Computed values

When orthorhombic CsTi$_2$Cu$_2$As$_4$ (C222) is calculated with r2SCAN, from the Fermi surface, the mean plasma frequency is 1.43 eV.